Calculated properties

Compound	Symmetry	Theory	V/N [Å3/atom]
Mn2Ni	Immm	r²SCAN+rVV10	12.9